Calculated properties

Crystal	Symmetry	Case	Method	Remark	Result	experiment
2H-silver	-	Li at a substitutional site (Li_Ag), x_Li = 6.25%	r²SCAN	-	a 2.892 Å; unit cell dimension c 4.739 Å; mean dopant–neighbour distance over the 12 closest atoms 2.880 Å; lattice volume change on a per-atom basis -1.024 %	-
HfZr4NbN6	P3m1	-	r²SCAN	-	a 3.217 Å; unit cell dimension c 15.73 Å	-
trirutile zinc tantalate	-	Ru atom occupying a Ta lattice site (Ru_Ta), site fraction 1/8	r²SCAN	-	a 4.725 Å; unit cell dimension c 9.168 Å; mean dopant–neighbour distance over the 6 closest atoms 1.955 Å; lattice volume change on a per-atom basis -0.825 %	-
tetragonal Ni3Ga2Al	P4/mmm	-	r²SCAN	-	a 2.887 Å; unit cell dimension c 8.531 Å; ρ_calc 7.997 g/cm³; mean nearest-neighbour distance 2.486 Å; shortest interatomic distance 2.484 Å	-
BaCuSbSe3	P-1	Cd substituting for Sb, 1 in 6	r²SCAN	-	a 4.147 Å; b lattice parameter 8.930 Å; unit cell dimension c 9.220 Å; mean dopant–neighbour distance over the 6 closest atoms 2.860 Å; lattice volume change on a per-atom basis 0.476 %	-
PtPdCu6	P4/mmm	Mn substituting for Pd, 1 in 4	r²SCAN	-	a 3.674 Å; unit cell dimension c 7.375 Å; mean dopant–neighbour distance over the 12 closest atoms 2.593 Å; lattice volume change on a per-atom basis 0.028 %	-
cubic CuGa5O8	F-43m	-	r²SCAN	-	a 8.326 Å	-
orthorhombic magnesium orthovanadate	Cmce	Ti atom occupying a Mg lattice site (Ti_Mg) (site 2 of 2), site fraction 1/6	HSE06	-	a 6.051 Å; b lattice parameter 11.50 Å; unit cell dimension c 8.250 Å; mean dopant–neighbour distance over the 6 closest atoms 1.979 Å; lattice volume change on a per-atom basis 0.418 %	-
monoclinic Cs4HClBr2	P2/m	-	HSE06	-	a 8.663 Å; b lattice parameter 5.005 Å; unit cell dimension c 8.697 Å	-
tetragonal Ni5GeSi	P4/mmm	Ga atom occupying a Ge lattice site (Ga_Ge), site fraction 1/4	r²SCAN	-	a 3.622 Å; unit cell dimension c 6.127 Å; mean dopant–neighbour distance over the 12 closest atoms 2.519 Å; lattice volume change on a per-atom basis 0.079 %	-
trigonal ordered PbSn2Se2.5Te0.5	P3m1	-	r²SCAN	-	a 4.324 Å; unit cell dimension c 21.67 Å	-
trigonal Hf2SnS4Se2	P-3m1	P atom occupying a Se lattice site (P_Se), site fraction 1/8	r2SCAN+D3(BJ)	-	a 3.677 Å; unit cell dimension c 18.15 Å; mean dopant–neighbour distance over the 3 closest atoms 2.591 Å; lattice volume change on a per-atom basis -0.494 %	-
Ba3SiO	Imma	Ge substituting for Si, 1 in 6	r²SCAN	-	a 7.564 Å; b lattice parameter 10.78 Å; unit cell dimension c 7.576 Å; mean dopant–neighbour distance over the 5 closest atoms 3.418 Å; lattice volume change on a per-atom basis 0.073 %	-
WRu2Si	-	thin (110)-oriented layer, ~8 Å thick, indexed on the ordered crystal's axes	PBEsol	-	a 4.026 Å; b lattice parameter 6.584 Å; mean nearest-neighbour distance 2.490 Å; thickness between the outermost atoms 6.419 Å	-
orthorhombic Sr2CaPd4Sb3	C222	In atom occupying a Pd lattice site (In_Pd) (site 2 of 3), site fraction 1/12	r²SCAN	-	a 6.477 Å; b lattice parameter 6.483 Å; unit cell dimension c 11.56 Å; mean dopant–neighbour distance over the 4 closest atoms 2.866 Å; lattice volume change on a per-atom basis 1.455 %	-
tetragonal plutonium oxybromide	P4/nmm	-	PBEsol	-	a 3.891 Å; unit cell dimension c 7.926 Å; ρ_calc 9.408 g/cm³; mean nearest-neighbour distance 2.572 Å; shortest interatomic distance 2.279 Å	a = 4.022, c = 7.571 Å, density = 9.07 g/cm³ (tetragonal, PbFCl type)
A15 W3Si	Pm-3n	Ge atom occupying a Si lattice site (Ge_Si), x_Ge = 25%	r²SCAN	-	a 4.925 Å; mean dopant–neighbour distance over the 12 closest atoms 2.772 Å; lattice volume change on a per-atom basis 0.725 %	-
orthorhombic Sr5Bi3O	Fmmm	Sb atom occupying a Bi lattice site (Sb_Bi) (9-fold site), site fraction 1/12	PBEsol	doubtful: the cells may differ in a second way, such as a distortion that only some of them made, so their differences needn't come from the stated change	a 12.12 Å; b lattice parameter 12.65 Å; unit cell dimension c 15.20 Å; mean dopant–neighbour distance over the 9 closest atoms 3.449 Å; lattice volume change on a per-atom basis -0.319 %	-
PtCuAl	P-3m1	-	r²SCAN	-	a 4.252 Å; unit cell dimension c 5.223 Å	-
rhombohedral In3Ga6As8Te	R3m	distant dopant pair	r²SCAN	-	a 12.51 Å; unit cell dimension c 20.47 Å; minimum distance between the two tellurium atoms 6.804 Å	-
orthorhombic MgZn2O3	C222_1	Ca atom occupying a Mg lattice site (Ca_Mg), site fraction 1/8	r²SCAN	-	a 4.557 Å; b lattice parameter 13.76 Å; unit cell dimension c 4.589 Å; mean dopant–neighbour distance over the 4 closest atoms 2.195 Å; lattice volume change on a per-atom basis 1.579 %	-
triclinic Sr2ZrTaO6	P-1	In atom occupying a Ta lattice site (In_Ta), site fraction 1/4	r²SCAN	-	a 5.768 Å; b lattice parameter 5.771 Å; unit cell dimension c 5.771 Å; mean dopant–neighbour distance over the 6 closest atoms 2.141 Å; lattice volume change on a per-atom basis 0.504 %	-
SrGa2S4	Cccm	-	r²SCAN	-	a 6.023 Å; b lattice parameter 10.51 Å; unit cell dimension c 10.56 Å	-
monoclinic Mo3MnAl2C2	Cm	-	r²SCAN	-	a 5.174 Å; b lattice parameter 2.986 Å; unit cell dimension c 13.22 Å; ρ_calc 6.841 g/cm³; mean nearest-neighbour distance 2.238 Å; mean separation ⟨d⟩ between manganese and its 3 closest neighbors 1.997 Å	-
orthorhombic TaWV2S8	Pmm2	Sb atom occupying a vanadium lattice site (Sb_V) (site 1 of 2), site fraction 1/4	rVV10	-	a 3.333 Å; b lattice parameter 12.19 Å; unit cell dimension c 5.771 Å; mean dopant–neighbour distance over the 6 closest atoms 2.622 Å; lattice volume change on a per-atom basis 4.470 %	-
monoclinic Cu6Zn5Al	C2/m	Pd atom occupying a Cu lattice site (Pd_Cu) (next to 1 Al and 7 Zn), site fraction 1/18	r²SCAN	-	a 4.191 Å; b lattice parameter 12.57 Å; unit cell dimension c 5.740 Å; mean dopant–neighbour distance over the 8 closest atoms 2.587 Å; lattice volume change on a per-atom basis 0.802 %	-
trigonal ordered Sc0.25In0.25Al0.5N	P3m1	-	r²SCAN	-	a 3.308 Å; unit cell dimension c 21.37 Å	-
monoclinic Sr3Mg2In9	C2/m	-	r²SCAN	-	a 15.23 Å; b lattice parameter 11.02 Å; unit cell dimension c 4.846 Å	-
tetragonal MgAl2Se4	P-42m	-	HSE06	-	a 5.460 Å; unit cell dimension c 5.956 Å	-
trigonal CrAlF6	P-31c	Zn atom occupying an Al lattice site (Zn_Al), site fraction 1/6	r²SCAN	-	a 4.749 Å; unit cell dimension c 8.768 Å; mean dopant–neighbour distance over the 6 closest atoms 1.985 Å; lattice volume change on a per-atom basis 1.461 %	-
monoclinic strontium dialuminate	C2/c	In atom occupying a Sr lattice site (In_Sr), site fraction 1/4	r²SCAN	-	a 13.01 Å; b lattice parameter 9.007 Å; unit cell dimension c 5.533 Å; mean dopant–neighbour distance over the 7 closest atoms 2.616 Å; lattice volume change on a per-atom basis -0.875 %	-
triclinic ordered PbZnSe1.6Te0.4	P1	As atom occupying a Se lattice site (As_Se) (site 8 of 8), site fraction 1/16	r²SCAN	-	a 4.159 Å; b lattice parameter 10.17 Å; unit cell dimension c 15.38 Å; mean dopant–neighbour distance over the 2 closest atoms 2.401 Å; lattice volume change on a per-atom basis -0.620 %	-